## Bi₂S₂Se, Br substitutional on Se (BrSe) in a sheet, sublattice concentration 1/7
r²SCAN results
work function: 4.72 eV

## FePd7 [Fm-3m]
r²SCAN+rVV10 results
density of states within about 0.4 eV of the Fermi level: 0.985 states/eV per atom
spin polarisation near the Fermi level: -49.43 %
largest spin moment on one atom: 3.636 μB

## GaB₄As₂P₂Sb [P1]
HSE06 results
theoretical band gap: 1.54 eV

## B8 AlAs
HSE12 results
density of states within about 0.4 eV of the Fermi level: 0.133 states/eV per atom